Simulation summary

With GGA-PBEsol, we obtain for K₂RbBiF₆ (R3) (remark: doubtful) a hole mass (harmonic mean over directions) of 5.243 m_e.
Calculations on Zr₃CuZn₂ (P4mm) with r²SCAN yield a density of states within about 0.2 eV of the Fermi level of 0.617 states/eV per atom, a Drude plasma energy (mean over directions) of 3.158 eV, a Drude plasma energy (in the basal plane) of 3.256 eV, a Drude plasma energy (along c) of 2.951 eV, a resistivity times mean free path, ρλ (mean over directions) of 22.07 10⁻¹⁶ Ω m² and a resistivity times mean free path, ρλ (in the basal plane) of 19.88 10⁻¹⁶ Ω m².
Calculations on In₃Al₂P₃As₂ (R3m) (at 1.5 GPa) with HSE yield a volume of 24.1 Å³/atom.
With GGA-PBEsol, we obtain for delafossite PtCoO₂ (under biaxial strain of +3% in the (101̄0) plane) a volume of 10.4 Å³/atom.
Calculations on AgHgInS₃ (Cm) with GGA-PBEsol yield a volume of 24.4 Å³/atom.
With HSE, we obtain for CoPdAgIn (Pmmm) a volume of 16.5 Å³/atom.
With MACE-MPA-0+D3(BJ) (machine-learned potential), we obtain for Cs₂SnP₂ (Ibam) a volume of 36.1 Å³/atom.
Calculations on WC-type ZrSe with BEEF-vdW yield a density of states within about 0.2 eV of the Fermi level of 0.105 states/eV per atom.
With PET-MAD-S 1.6 (machine-learned potential), we obtain for Nb4Al3 (P6/mmm) a formation energy of -0.36 eV/atom.
With LDA (VWN), we obtain for AuAg₂ (C2/m) a density of states within about 0.4 eV of the Fermi level of 0.256 states/eV per atom.
With HSE, we obtain for Pd₃Se₂ (R32) a density of states within about 0.2 eV of the Fermi level of 0.290 states/eV per atom, a shear modulus (Hill average) of 34.49 GPa, a Young's modulus (Hill average) of 92.23 GPa, an elastic constant C11 of 145.3 GPa, an elastic constant C12 of 91.82 GPa and an elastic constant C13 of 56.48 GPa.
Calculations on In₄Ga₃P₂As₅ (R3m) with r²SCAN yield a formation energy of -0.37 eV/atom.